Calculated properties

* an As vacancy near the interface of HfO2 on In-terminated InAs(001), 8.1 Å into the InAs from interface 1, the upper cation-terminated (001) face of InAs against HfO2, at a site bonded to 4 In, Fermi level at the VBM of InAs, against grey As: r2SCAN (remark: one site in one model; includes a wider rearrangement of the stack; not converged with the cell's size; not checked against measurements) formation energy (q = -3) 4.91 eV
* AlH2Cp adsorbed on Al-terminated D023-ZrAl3(110): r2SCAN+rVV10//rev-vdW-DF2 (remark: the same calculation in rev-vdW-DF2 missed its lab check) formation energy (against AlH2Cp(g)) -2.67 eV, formation energy w.r.t. Al(s) + CH$_{4}$(g) + H$_{2}$(g) 4.74 eV
* atomic H adsorbed on Si-terminated CoSi2(111) precovered with 9.0 Cl per nm², 1.12 nm² cell: optB88-vdW//rev-vdW-DF2 (remark: the same calculation in rev-vdW-DF2 missed its lab check on clean surfaces; the surface itself rearranges; may include a further rebuilding of the surface) formation energy relative to H$_{2}$(g) -0.16 eV, weakening of adsorption relative to the clean surface (positive if weaker) 0.15 eV
* Rh(CF$_{3}$C(O)CC(CF$_{3}$)O)(ads) on Rh(100): RPBE//rev-vdW-DF2 (remark: the same calculation in rev-vdW-DF2 missed its lab check; a bond is so stretched that an adsorbate may be little more than its pieces; a ligand is bound by another atom than usual) energy of formation from Rh(s), H$_{2}$O(g), CH$_{4}$(g), HF(g) and H$_{2}$(g) 12.51 eV
* CHNC(CH$_{3}$)NCH* on Al/Ru-terminated RuAl(110): r2SCAN+rVV10//rev-vdW-DF2 (remark: the same calculation in rev-vdW-DF2 missed its lab check; some starts fell apart, so it may be short-lived; the slab's lower magnetic state isn't used) reaction energy to form it from the gases CH$_{4}$, NH$_{3}$ and H$_{2}$ 4.57 eV
* an O vacancy near the interface of amorphous Al2O3 on ZnO(11-20), 0.6 Å into the ZnO from interface 2, at a site bonded to 1 Al + 3 Zn, Fermi level at the VBM of ZnO, against O2 molecules: HISS (remark: one site in one model; not checked against measurements) formation energy (q = +2) -1.65 eV, formation energy (q = +1) 1.70 eV, formation energy (q = 0) 4.66 eV
* interstitial F in a non-crystalline In-Ga-Zn mixed oxide (In:Ga:Zn = 3:1:1 by moles of metal), at a site where it rests at charge -1 as a fluoride ion, with F bonded to In at 2.24 Å, In at 2.35 Å, In at 2.47 Å, Fermi level at the conduction band minimum, against ½F2: r2SCAN (remark: a learned potential made the glass; not checked against measurements; one site in one model) defect formation energy, q = -1 -3.10 eV
* Al(CH3CH(CH2)CH3)(EtCp) adsorbed on Al-terminated NiAl(100): RPBE//rev-vdW-DF2 (remark: the same calculation in rev-vdW-DF2 missed its lab check; an adsorbate's ring lies on the surface, and has nearly left its metal; some starts fell apart, so it may be short-lived) formation energy w.r.t. Al(s) + CH$_{4}$(g) + H$_{2}$(g) 10.44 eV
* SiHI$_{2}$(ads) on (Ni,Si)-terminated NiSi(111) with CO(ads) already present at 8.6 nm⁻², 1.16 nm² cell: rev-vdW-DF2 (remark: this method missed its lab check on clean surfaces; the layer rearranges into a higher form than its reference, and a lower one may exist) reaction energy to form it from the gases HI, SiH$_{4}$ and H$_{2}$ -1.02 eV
* sulfur on the oxygen site near the a-HfO$_{2}$/1L-MoS$_{2}$ interface, 0.9 Å into the amorphous HfO2 from interface 2, at a site bonded to 3 Hf, Fermi level at the VBM of monolayer MoS2, against orthorhombic S8 and O2 molecules: r2SCAN+rVV10 (remark: one site in one model; includes a wider rearrangement of the stack; not converged with the cell's size; not checked against measurements) formation energy (q = +4) -0.46 eV, formation energy (q = +3) 0.66 eV
* atomic N adsorbed on Ir(111) precovered with 2.5 Me-amd per nm², 1.61 nm² cell, Me-amd: N,N'-dimethylacetamidinate: optB88-vdW//rev-vdW-DF2 (remark: the same calculation in rev-vdW-DF2 missed its lab check on clean surfaces) formation energy referenced to gas-phase NH$_{3}$ and H$_{2}$ 0.49 eV
* CF adsorbed on Ru(0001) already carrying 3.9 O adatoms per square nanometre, 1.02 nm² cell: rev-vdW-DF2 (remark: this method missed its lab check on clean surfaces) reaction energy to form it from the gases CH$_{4}$, HF and H$_{2}$ 1.63 eV, weakening of adsorption relative to the clean surface (positive if weaker) 0.59 eV
* C2H5 adsorbed on Mo(110) precovered with 1.7 PhEt per nm², 1.75 nm² cell, PhEt: ethylbenzene: rev-vdW-DF2 (remark: this method missed its lab check on clean surfaces; the search may have missed a lower arrangement of the layer) formation energy referenced to gas-phase CH$_{4}$ and H$_{2}$ 0.58 eV
* atomic Si adsorbed on Ni-terminated δ-Ni2Si(100) (axes b < a < c) precovered with 2.9 PF3 per nm², 1.05 nm² cell: RPBE//rev-vdW-DF2 (remark: the same calculation in rev-vdW-DF2 missed its lab check on clean surfaces) formation energy referenced to gas-phase SiH$_{4}$ and H$_{2}$ -0.24 eV
* V_O defect in amorphous Sn-Zn oxide, Sn/Zn = 1/1, mean over sites, Fermi level at the conduction band minimum, against ½O2: r2SCAN (remark: a learned potential made the glass; not checked against measurements) defect formation energy, q = +2 2.95 eV
* Al vacancy near the interface of Al$_{0.5}$Ga$_{0.5}$N strained in-plane to the GaN(0001) lattice, 6.0 Å into the Al0.5Ga0.5N from interface 2, the N face, (000-1), of GaN against Al0.5Ga0.5N, at a site bonded to 4 N, Fermi level at the VBM of GaN, against fcc Al: r2SCAN (remark: one site in one model; the defect moves or rebonds away from this site; not checked against measurements) formation energy (q = +2) 9.86 eV